First-principles data

Calculations on LiRhF4 (Cmmm) (+2.4% uniaxial strain along [010]) with Hartree-Fock+SOC yield a computed band gap of 15.8 eV.